formula & symmetry & case & functional & remark & mode-averaged phonon-defect scattering rate at ν = 2 THz [ns⁻¹] & mode-averaged phonon-defect scattering rate at ν = 3 THz [ns⁻¹] & mode-averaged phonon-defect scattering rate at ν = 4 THz [ns⁻¹] & mode-averaged phonon-defect scattering rate at ν = 6 THz [ns⁻¹] & mode-averaged phonon-defect scattering rate at ν = 8 THz [ns⁻¹] & mode-averaged phonon-defect scattering rate at ν = 12 THz [ns⁻¹] \\
\hline
4H-carborundum & P6$_3$mc & interstitial B atom (B$_{i}$), 4H polytype, charge +3, no free-carrier scattering, 1e20 defects/cm³ & PBEsol (partly with r²SCAN force constants) + T-matrix and Boltzmann transport & the same calculation in r2SCAN missed its lab check on dopants that give free carriers; the defect's scattering is probably a little low; from a small supercell, whose images affect the defect strongly & 0.029 & 0.17 & 0.68 & 6.0 & 74 & 180 \\